DFT results

crystal, symmetry, system, functional, remark, result, expt.
ZrPtSe4, P2/m, +2.25% shear strain between [001] and [010], PBE+D3(BJ), -, mean nearest-neighbour distance 2.582 Å; minimum first-shell distance around Zr 2.663 Å; maximum first-shell bond length around zirconium 2.690 Å, -
cubic ordered Hf₀.₂₅Zr₀.₇₅C, "Pm3̄m, #221", -, PBEsol, -, average volume per atom 12.6 Å³/atom, -
orthorhombic ordered Ba₀.₅Sr₀.₅HfO₃, "Imm2, #44", -, PBEsol, doubtful, directional harmonic mean hole mass ⟨1/m_h*⟩⁻¹ 2.070 m₀, -
HfZr2TiO8, I-4, -, PBEsol, -, average volume per atom 10.8 Å³/atom, -
ordered WS₁.₅Se₀.₅, -, two-dimensional crystal, GFN1-xTB (tight binding), -, directional harmonic mean hole mass ⟨1/m_h*⟩⁻¹ 0.711 m₀, -
Mo5B2Si, I4/mcm, at 20 GPa, PBEsol, -, D(E) averaged from about 0.4 eV below to about 0.4 eV above E_F 0.574 states/eV per atom, -
orthorhombic VTa₃Si₄, "Pmm2, #25", -, PET-OMAD-S (machine-learned potential), -, average volume per atom 14.9 Å³/atom, -
monoclinic InAlNSb, "Cm, #8", +2% biaxial strain in the (010) plane, PBEsol, -, average volume per atom 20.0 Å³/atom, -
tetragonal Cu₂AlN₂I, "I4̄m2, #119", -, BLYP, -, formation energy from the elements -0.05 eV/atom, -
trigonal LiNbO₂, "P3̄m1, #164", -, PBEsol, -, ρ 5.245 g cm⁻³; mean nearest-neighbour distance 2.037 Å; unit-cell parameter a 2.913 Å; length of lattice vector c 22.73 Å, -
cubic C, "Fd3̄m, #227", -1% biaxial strain in the (001) plane, GW (G0W0@PBE), -, calculated band gap 5.44 eV, "unstrained C (diamond, Fd-3m): band gap 5.4 eV (300 K)"
ordered Mg₀.₅Cd₀.₅I₂, -, two-dimensional crystal, PBEsol, -, VBM depth below vacuum 6.28 eV, -